{"compound": "Cd2 Hg1 Na2 Te4", "space_group": "C2/c", "method": "r2SCAN meta-GGA", "modulus of elasticity in shear [GPa]": 11, "modulus of elasticity in tension [GPa]": 29}